DFT (r2SCAN) run on YFe3Ir2 [No. 191] finished: largest atomic moment = 3.15 μB, magnetisation = 0.00 T, size of the spin polarisation at Fermi level = 0.00 %, lead of parallel spins over the best other order = -23 meV per magnetic atom
DFT (r2SCAN) run on Y6B [No. 166] (remark: the magnetic order is undecided) finished: largest atomic moment = 0.42 μB, magnetisation = 0.19 T, size of the spin polarisation at Fermi level = 1 %, lead of parallel spins over the best other order = 0.0 meV per magnetic atom
r2SCAN+U run on CuCdO2 [No. 14] finished: largest atomic moment = 0.66 μB, magnetisation = 0.25 T, lead of parallel spins over the best other order = 1 meV per magnetic atom
DFT (r2SCAN) run on BaTi4Cu2 [No. 136] finished: largest atomic moment = 0.67 μB, magnetisation = 0.00 T, size of the spin polarisation at Fermi level = 0.00 %, lead of parallel spins over the best other order = -26 meV per magnetic atom
DFT (r2SCAN) run on Fe2AlGe [I4/mmm] finished: largest atomic moment = 2.24 μB, magnetisation = 0.00 T, size of the spin polarisation at Fermi level = 0.00 %, lead of parallel spins over the best other order = -122 meV per magnetic atom
r2SCAN+rVV10 run on Mn2Au3Sb3 [No. 119] finished: largest atomic moment = 4.28 μB, magnetisation = 0.54 T, size of the spin polarisation at Fermi level = 34 %, lead of parallel spins over the best other order = 23 meV per magnetic atom
DFT (r2SCAN) run on Mg2Ti3VN6 [P2/c] finished: largest atomic moment = 1.37 μB, magnetisation = 0.00 T, size of the spin polarisation at Fermi level = 0.00 %, lead of parallel spins over the best other order = -222 meV per magnetic atom
r2SCAN+rVV10 run on NiSn2Te3 [P3] (remark: the magnetic order is undecided) finished: largest atomic moment = 0.70 μB, magnetisation = 0.01 T, size of the spin polarisation at Fermi level = 15 %, lead of parallel spins over the best other order = 0.0 meV per magnetic atom